compound, symmetry, functional, photon energy at which the direct absorption coefficient reaches 1 μm⁻¹ [eV], calculated E_onset − Eg [eV], photon energy at which the direct absorption coefficient reaches 10 μm⁻¹ [eV], α at 589 nm (direct transitions only) [per μm], photovoltaic efficiency limit of a 0.5 μm film from direct optical transitions [%]
C13H14O2, P21, r2SCAN+rVV10 shifted to the HSE06 gap, 3.73, 0.00, 3.74, 0.00, 0.5
C10H6Cl4CuF2N2, P-1, r2SCAN+rVV10 shifted to the HSE06 gap, 3.41, 0.01, 4.90, 0.00, 0.6